Simulation summary

We ran r²SCAN on SrTi$_2$As$_2$O (space group P4/mmm) and found that its B$_0$ is 77 GPa.

We ran r2SCAN+rVV10 on fluorosulfuryl azide (N$_3$SO$_2$F) (space group P2$_1$2$_1$2$_1$) and found that its B$_0$ is 9 GPa.

We ran r2SCAN+rVV10 on La$_3$InTe$_6$ (space group Cmc2$_1$) and found that its B$_0$ is 39 GPa.

We ran r²SCAN on C54 TiGe2 (space group Fddd) and found that its B$_0$ is 122 GPa.